Calculated properties

Crystal	Space group	Functional	Remark	Mixing enthalpy (reference states: Mo and Ru, both in space group Im3̄m) [meV/atom]
MoRu	Pm-3m	LDA	doubtful: it includes the strain energy of another functional's geometry	33.03